DFT results

HSE06 gives cubic CsMnCl3 (+3% biaxial strain parallel to (001), zero out-of-plane strain) a calculated band gap of 5.29 eV.

HSE12 gives Cr3PtN (P-4m2) a calculated band gap of 0.00 eV.